DD-RSH-CAM with spin-orbit coupling gives CdZn2S3 (Cc) a calculated bandgap energy of 3.45 eV. r2SCAN meta-GGA gives the (102) surface of SmNiSb2 (P4/nmm) (no spin) a WF of 4.36 eV. r2SCAN meta-GGA predicts that a (001) slab of Pd<sub>3</sub>Cu<sub>13</sub> (P4/mmm) has a γ<sub>surf</sub> of 1.74 J m⁻². r2SCAN meta-GGA gives Zn<sub>3</sub>TeS<sub>2</sub> (Cc) a net magnetization of 0.00 μ_B/atom. r2SCAN meta-GGA predicts that the (111) surface of LaAuO3 (C2/m) has a γ<sub>surf</sub> of 0.62 J m⁻². r2SCAN meta-GGA predicts that Ag<sub>2</sub>CdSiS<sub>4</sub> (I-42m) has a cell volume per atom of 22.2 Å³ per atom. r2SCAN meta-GGA gives Gd<sub>3</sub>AlS<sub>6</sub> (Cmc2<sub>1</sub>) a frequency of the lowest-lying optic mode at the zone centre of 68 cm⁻¹. r2SCAN meta-GGA gives a (103) slab of NbVCr (Imma) a γ<sub>surf</sub> of 2.83 J m⁻². an optimally tuned hybrid (PBE-based, with a spin-orbit correction) predicts that HgZn<sub>3</sub>Te<sub>4</sub> (Pmn2<sub>1</sub>) has an offset of the lowest direct gap above the band gap, calculated with the optimally tuned hybrid of 0.00 eV. Boltzmann equation in r2SCAN+U, with P's mass set to 74.9 gives antipovite (Cu<sub>5</sub>O<sub>2</sub>(PO<sub>4</sub>)<sub>2</sub>) (temperature: 300, mass of: P, mass: 74.9) (remark: without scattering by spins) a r2SCAN+U phonon thermal conductivity in the b direction at 300 K from the Boltzmann transport equation with one element's atomic mass changed of 1.66 W m⁻¹ K⁻¹ and a lattice thermal conductivity along the c axis at 300 K (BTE, r2SCAN+U, one element's mass altered) of 1.53 W m⁻¹ K⁻¹. Boltzmann equation in r2SCAN predicts that BaSr<sub>2</sub>O<sub>3</sub> (P-3m1) has a coherence fraction κ<sub>C</sub>/(κ<sub>P</sub> + κ<sub>C</sub>) at 300 K from r2SCAN BTE calculations of 6.23 %, an anisotropy factor κ<sub>lat</sub>(max)/κ<sub>lat</sub>(min) at T = 300 K from the BTE with the r2SCAN meta-GGA of 1.02, a minimum over directions of the lattice thermal conductivity κ<sub>l</sub> at 300 K from r2SCAN Boltzmann transport of 4.15 W m⁻¹ K⁻¹, a ⟨Γ/ω⟩ (phonon BTE, r2SCAN, 300 K) of 3.80 % and an average lattice thermal conductivity at 300 K (r2SCAN) of 4.21 W m⁻¹ K⁻¹. r2SCAN, of the electrons alone, at long wavelengths predicts that SnV<sub>4</sub>O<sub>12</sub> (P-1) has a Δn of 0.270 and a refr. index of 2.058.